Calculations on a free pair of neutral potassium and selenium atoms (lowest electronic state found, the interaction energy over the bare nuclei's repulsion) with scalar-relativistic r2SCAN (remark: not checked against measurements) yield a screening function (1.8 Å apart) of 0.000844, a screening function (2 Å apart) of 0.000188, a screening function (2.2 Å apart) of -0.000229 and a screening function (2.4 Å apart) of -0.000485. Calculations on a free pair of neutral argon and cesium atoms (lowest electronic state found, the interaction energy over the bare nuclei's repulsion) with scalar-relativistic r2SCAN (remark: not checked against measurements) yield a screening function (2 Å apart) of 0.00112, a screening function (2.2 Å apart) of 0.000660, a screening function (2.4 Å apart) of 0.000377, a screening function (2.6 Å apart) of 0.000210, a screening function (2.8 Å apart) of 0.000114 and a screening function (3 Å apart) of 6.12e-05. With scalar-relativistic r2SCAN, we obtain for a free pair of neutral antimony and lanthanum atoms (lowest electronic state found, the interaction energy over the bare nuclei's repulsion) (remark: not checked against measurements) a screening function (0.35 Å apart) of 0.0857, a screening function (0.4 Å apart) of 0.0682, a screening function (0.45 Å apart) of 0.0549, a screening function (0.5 Å apart) of 0.0446, a screening function (0.6 Å apart) of 0.0293 and a screening function (0.7 Å apart) of 0.0205. With scalar-relativistic r2SCAN, we obtain for a free pair of neutral carbon and gold atoms (lowest electronic state found, the interaction energy over the bare nuclei's repulsion) (remark: not checked against measurements) a screening function (0.2 Å apart) of 0.219, a screening function (0.25 Å apart) of 0.169, a screening function (0.3 Å apart) of 0.133, a screening function (0.35 Å apart) of 0.104, a screening function (0.4 Å apart) of 0.0830 and a screening function (0.45 Å apart) of 0.0670. Calculations on a free pair of neutral lanthanum and platinum atoms (lowest electronic state found, the interaction energy over the bare nuclei's repulsion) with scalar-relativistic r2SCAN (remark: not checked against measurements) yield a screening function (0.9 Å apart) of 0.00753, a screening function (1 Å apart) of 0.00513 and a screening function (1.1 Å apart) of 0.00346. With scalar-relativistic r2SCAN, we obtain for an isolated pair of neutral Li and Br atoms (lowest electronic state found, the interaction energy over the bare nuclei's repulsion) (remark: not checked against measurements) a screening function (0.35 Å apart) of 0.148, a screening function (0.4 Å apart) of 0.124, a screening function (0.45 Å apart) of 0.104, a screening function (0.5 Å apart) of 0.0868, a screening function (0.6 Å apart) of 0.0598 and a screening function (0.7 Å apart) of 0.0423. With scalar-relativistic r2SCAN, we obtain for a free pair of neutral technetium and iridium atoms (lowest electronic state found, the interaction energy over the bare nuclei's repulsion) (remark: not checked against measurements; r2SCAN's free Tc atom has a configuration that isn't the lowest in CCSD(T); lacks spin-orbit coupling, which matters here) a screening function (1.1 Å apart) of 0.00327, a screening function (1.2 Å apart) of 0.00213, a screening function (1.3 Å apart) of 0.00134, a screening function (1.4 Å apart) of 0.000804, a screening function (1.5 Å apart) of 0.000445 and a screening function (1.6 Å apart) of 0.000208. Calculations on a free pair of neutral lithium and krypton atoms (lowest electronic state found, the interaction energy over the bare nuclei's repulsion) with scalar-relativistic r2SCAN (remark: not checked against measurements) yield a screening function (1.4 Å apart) of 0.00730, a screening function (1.5 Å apart) of 0.00537, a screening function (1.6 Å apart) of 0.00393, a screening function (1.8 Å apart) of 0.00208, a screening function (2 Å apart) of 0.00112 and a screening function (2.2 Å apart) of 0.000637.